[rev-vdW-DF2//r2SCAN+rVV10] trisilylamine adsorbed on Si(100)-(2×1), with one OH and one H on each dimer, and every OH on the same side of the row, 0.85 intact molecules per nm² (remark: not checked against measurements): adsorbate binding energy Eb (more negative = stronger binding) = -0.56 eV
[HSE06-D3//r2SCAN+rVV10] O2 on dried a-SiO2, free OH density 1.4 × 10¹⁴ cm⁻², with strained, exposed Si, 0.69 intact molecules per nm² (remark: the same calculation in r2SCAN+rVV10 missed its lab check; one small patch, and a learned potential made the glass; the surface is metastable, as it has a lower form): adsorbate binding energy Eb (more negative = stronger binding) = -0.15 eV
[r2SCAN+rVV10] atomic F adsorbed on chlorinated α-Al2O3(0001), with 5.1 terminal Cl and 5.1 bridging OH per nm², coverage of 0.73 nm⁻² (remark: not checked against measurements; distant slab atoms move, so it may depend on the cell's size; at best metastable, as a reacted form is lower in r2SCAN+rVV10): adsorbate binding energy Eb (more negative = stronger binding) = -2.09 eV, E_ads (vs. ½ F2) = -1.23 eV
[RPBE] N2 adsorbed on the clean Mo(110) surface, 0.89 intact molecules per nm² (remark: the same calculation in r2SCAN+rVV10 missed its lab check): adsorbate binding energy Eb (more negative = stronger binding) = -0.85 eV
[rev-vdW-DF2//r2SCAN+rVV10] AlCl3 on clean monoclinic HfO2(001), 0.95 intact molecules per nm² (remark: not checked against measurements; counts from the monomer, though the vapour can be largely dimers; the surface is metastable, as it has a lower form; at best metastable, as a reacted form is lower in r2SCAN+rVV10): adsorbate binding energy Eb (more negative = stronger binding) = -3.08 eV
[vdW-DF2] Al(NMe2)3 adsorbed on bare Ru(0001), 0.99 intact molecules per nm² (remark: the same calculation in r2SCAN+rVV10 missed its lab check; counts from the monomer, though the vapour can be largely dimers): adsorbate binding energy Eb (more negative = stronger binding) = -1.91 eV
[rev-vdW-DF2//r2SCAN+rVV10] pyridine adsorbed on β-Si3N4(0001) with 6.0 F and 6.0 NH per nm², 0.67 intact molecules per nm² (remark: not checked against measurements): adsorbate binding energy Eb (more negative = stronger binding) = -0.43 eV